When an O atom (bonded to 1 In, 1 Ga and 2 Zn at 1.85 to 2.09 Å) in amorphous 1:1:4 indium-gallium-zinc oxide (defect-free, quenched sample 6) is calculated with DFT (r2SCAN) (remark: such values missed their lab check; a learned potential made the glass), the C_Q (e²qQ/h) of ¹⁷O is 2.30 MHz and the η (EFG) is 0.53.

When the band of the rock of CH3 bonded to C (mixed with the bend of CH bonded to two C and Ir; 3 modes per cell) at the reacting site after the step Pt(MeCp)Me3 → Pt(MeCp)Me2* + Me* on pristine Ir(111) (1.0 nm² cell) is calculated with DFT-PBEsol (remark: such values missed their lab check in r2SCAN+rVV10; other bonds also changed, which the equation doesn't show; the product may have lower forms), the harmonic freq. (intensity-weighted avg.) is 961 1/cm.

When vacancy-mediated sulfur diffusion on the oxygen sublattice in argutite (GeO₂) (path: the lowest for long-range travel, charge 0) is calculated with DFT-PBEsol (remark: a rival form or path lies close; not checked against measurements), the activation volume for migration (positive when the barrier increases with pressure) is 16.4 Å³, the ∂Em/∂ε_biax in the (001) plane, tensile strain positive is -244 meV/%, the lower limit over orientations of the slope of hopping barrier versus tensile strain, uniaxial loading along [100] is -73 meV/% and the largest (most positive) strain coefficient of the migration energy among orientations, under uniaxial tension along [100] is -49 meV/%.

When gaseous AlMe2(PH3) (name: dimethyl(phosphine)aluminium) is calculated with binary-encounter-Bethe (BEB) theory on G0W0 levels//ωB97X-D3(BJ) (remark: not checked against measurements), the electron-impact ionisation rate coefficient for Maxwellian electrons at kT = 2 eV is 1.7e-15 m³/s, the electron-impact ionisation rate coefficient for Maxwellian electrons at kT = 3 eV is 7.8e-15 m³/s, the electron-impact ionisation rate coefficient for Maxwellian electrons at kT = 5 eV is 3.5e-14 m³/s and the electron-impact ionisation rate coefficient for Maxwellian electrons at kT = 10 eV is 1.4e-13 m³/s.